DFT results

When a Ge-for-Al substitution in alpha-Al2O3 (in its lowest form at each charge) is calculated with hybrid DFT (HSE06) (remark: not checked against measurements), the ΔE_form at ε_vol = -1.5% (hydrostatic), q = +1, E_F at VBM is 42 meV, the ΔE_form at ε_vol = +1.5% (hydrostatic), q = +1, E_F at VBM is -39 meV, the formation enthalpy change of the defect in charge state +1 with -2% equibiaxial strain in the (001) plane, Fermi energy at the valence-band edge is 150 meV, the formation enthalpy change of the defect in charge state +1 with +2% equibiaxial strain in the (001) plane, Fermi energy at the valence-band edge is 75 meV, the change in defect formation energy at -1% strain under uniaxial stress along [100], charge state +1, Fermi level at the VBM is 27 meV and the change in defect formation energy at +1% strain under uniaxial stress along [100], charge state +1, Fermi level at the VBM is 14 meV.
We ran hybrid DFT (HSE06) on a Co-for-Ga substitution in β-Ga2O3 [#12] (in its lowest form at each charge) (remark: the supercell may bias an open shell's anisotropy; not checked against measurements) and found that its ΔE_form at ε_vol = -1.5% (hydrostatic), q = -1, E_F at VBM is 66 meV, its ΔE_form at ε_vol = +1.5% (hydrostatic), q = -1, E_F at VBM is -68 meV, its formation enthalpy change of the defect in charge state -1 with -2% equibiaxial strain in the (001) plane, Fermi energy at the valence-band edge is 125 meV, its formation enthalpy change of the defect in charge state -1 with +2% equibiaxial strain in the (001) plane, Fermi energy at the valence-band edge is -252 meV, its change in defect formation energy at -1% strain under uniaxial stress along [100], charge state -1, Fermi level at the VBM is 14 meV and its change in defect formation energy at +1% strain under uniaxial stress along [100], charge state -1, Fermi level at the VBM is -17 meV.
When N on the B site in BN [#216] (in its lowest form at each charge) is calculated with hybrid DFT (HSE06) (remark: not checked against measurements), the formation energy relative to the unstrained crystal at -1.5% hydrostatic volume strain, defect charge 0 is 66 meV, the formation energy relative to the unstrained crystal at +1.5% hydrostatic volume strain, defect charge 0 is -67 meV, the ΔE_f at -2% biaxial strain in the (001) plane, lowest-energy defect orientation, q = 0 is 120 meV, the ΔE_f at +2% biaxial strain in the (001) plane, lowest-energy defect orientation, q = 0 is -156 meV, the ΔE_form (-1% strain, uniaxial stress ∥ [110], q = 0, most stable orientation) is -66 meV and the ΔE_form (+1% strain, uniaxial stress ∥ [110], q = 0, most stable orientation) is -139 meV.
We ran DFT-PBEsol on Ag on a lattice site in Ru (remark: this method missed its lab check) and found that its change in defect formation energy at -1.5% volumetric strain under hydrostatic deformation is 88 meV, its change in defect formation energy at +1.5% volumetric strain under hydrostatic deformation is -89 meV, its strain-induced change in formation energy, (001) biaxial strain of -2% is 122 meV, its strain-induced change in formation energy, (001) biaxial strain of +2% is -136 meV, its ΔE_f at -1% strain under uniaxial stress along [100] is 21 meV and its ΔE_f at +1% strain under uniaxial stress along [100] is -26 meV.
We ran DFT-PBEsol on a Pd-for-Sc substitution in L12 Al3Sc (remark: not checked against measurements) and found that its change in defect formation energy at -1.5% volumetric strain under hydrostatic deformation is -12 meV, its change in defect formation energy at +1.5% volumetric strain under hydrostatic deformation is 8 meV, its change in defect formation energy at -2% biaxial strain in the (001) plane, most favorable orientation is -106 meV, its change in defect formation energy at +2% biaxial strain in the (001) plane, most favorable orientation is -43 meV, its formation energy at -1% strain under [100] uniaxial stress relative to the unstrained crystal, energetically most favourable orientation is -20 meV and its formation energy at +1% strain under [100] uniaxial stress relative to the unstrained crystal, energetically most favourable orientation is -26 meV.
When B on Si's site next to C on O's site in alpha-quartz SiO2 [P3221] (in its lowest form at each charge) is calculated with hybrid DFT (HSE06) (remark: the supercell may bias an open shell's anisotropy; not checked against measurements), the formation energy relative to the unstrained crystal at -1.5% hydrostatic volume strain, defect charge 0 is -51 meV, the formation energy relative to the unstrained crystal at +1.5% hydrostatic volume strain, defect charge 0 is 64 meV, the change in defect formation energy at -2% biaxial strain in the (001) plane for charge state 0 is -297 meV, the change in defect formation energy at +2% biaxial strain in the (001) plane for charge state 0 is 387 meV, the ΔE_form (-1% strain, uniaxial stress ∥ [100], q = 0, most stable orientation) is -150 meV and the ΔE_form (+1% strain, uniaxial stress ∥ [100], q = 0, most stable orientation) is 38 meV.
When a Ni-for-Cu substitution in theta-CuAl2 [#140] is calculated with DFT-PBEsol (remark: not checked against measurements), the change in defect formation energy at -1.5% volumetric strain under hydrostatic deformation is -29 meV, the change in defect formation energy at +1.5% volumetric strain under hydrostatic deformation is 28 meV, the strain-induced change in formation energy, (001) biaxial strain of -2% is -52 meV, the strain-induced change in formation energy, (001) biaxial strain of +2% is 37 meV, the ΔE_f at -1% strain under uniaxial stress along [100] is -8 meV and the ΔE_f at +1% strain under uniaxial stress along [100] is 6 meV.
When a Li-for-Mg substitution adjacent to the H interstitial in MgO (in its lowest form at each charge) is calculated with hybrid DFT (HSE06) (remark: not checked against measurements), the formation energy relative to the unstrained crystal at -1.5% hydrostatic volume strain, defect charge 0 is 30 meV, the formation energy relative to the unstrained crystal at +1.5% hydrostatic volume strain, defect charge 0 is -34 meV, the ΔE_f at -2% biaxial strain in the (001) plane, lowest-energy defect orientation, q = 0 is 28 meV, the ΔE_f at +2% biaxial strain in the (001) plane, lowest-energy defect orientation, q = 0 is -90 meV, the ΔE_form (-1% strain, uniaxial stress ∥ [110], q = 0, most stable orientation) is -20 meV and the ΔE_form (+1% strain, uniaxial stress ∥ [110], q = 0, most stable orientation) is -54 meV.
When a Hf-for-Ni substitution in orthorhombic NiSi [#62] is calculated with DFT-PBEsol (remark: not checked against measurements), the change in defect formation energy at -1.5% volumetric strain under hydrostatic deformation is 252 meV, the change in defect formation energy at +1.5% volumetric strain under hydrostatic deformation is -245 meV, the strain-induced change in formation energy, (001) biaxial strain of -2% is 255 meV, the strain-induced change in formation energy, (001) biaxial strain of +2% is -311 meV, the ΔE_f at -1% strain under uniaxial stress along [100] is 50 meV and the ΔE_f at +1% strain under uniaxial stress along [100] is -50 meV.
We ran hybrid DFT (HSE06) on N on a lattice site in cubic diamond (C) (in its lowest form at each charge) and found that its ΔE_form at ε_vol = -1.5% (hydrostatic), q = -1, E_F at VBM is 104 meV, its ΔE_form at ε_vol = +1.5% (hydrostatic), q = -1, E_F at VBM is -103 meV, its formation energy shift for q = -1 at E_F = E_V under -2% in-plane biaxial strain on (001), energetically preferred orientation is 65 meV, its formation energy shift for q = -1 at E_F = E_V under +2% in-plane biaxial strain on (001), energetically preferred orientation is -530 meV, its change in defect formation energy at -1% strain under uniaxial stress along [110] for charge state -1, most favorable orientation, Fermi level at the VBM is -109 meV and its change in defect formation energy at +1% strain under uniaxial stress along [110] for charge state -1, most favorable orientation, Fermi level at the VBM is -247 meV.
We ran hybrid DFT (HSE06) on Sc on Si's site in beta-Si3N4 [P63/m] (in its lowest form at each charge) (remark: the supercell may bias an open shell's anisotropy; not checked against measurements) and found that its formation energy relative to the unstrained crystal at -1.5% hydrostatic volume strain, defect charge 0 is 293 meV, its formation energy relative to the unstrained crystal at +1.5% hydrostatic volume strain, defect charge 0 is -292 meV, its change in defect formation energy at -2% biaxial strain in the (001) plane for charge state 0 is 581 meV, its change in defect formation energy at +2% biaxial strain in the (001) plane for charge state 0 is -678 meV, its ΔE_form (-1% strain, uniaxial stress ∥ [100], q = 0, most stable orientation) is 40 meV and its ΔE_form (+1% strain, uniaxial stress ∥ [100], q = 0, most stable orientation) is -161 meV.
We ran hybrid DFT (HSE06) on As on Al's site in wurtzite AlN [P63mc] (in its lowest form at each charge) (remark: not checked against measurements) and found that its ΔE_form at ε_vol = -1.5% (hydrostatic), q = -2, E_F at VBM is 279 meV, its ΔE_form at ε_vol = +1.5% (hydrostatic), q = -2, E_F at VBM is -279 meV, its formation enthalpy change of the defect in charge state -2 with -2% equibiaxial strain in the (001) plane, Fermi energy at the valence-band edge is 650 meV, its formation enthalpy change of the defect in charge state -2 with +2% equibiaxial strain in the (001) plane, Fermi energy at the valence-band edge is -791 meV, its change in defect formation energy at -1% strain under uniaxial stress along [100] for charge state -2, most favorable orientation, Fermi level at the VBM is 93 meV and its change in defect formation energy at +1% strain under uniaxial stress along [100] for charge state -2, most favorable orientation, Fermi level at the VBM is -160 meV.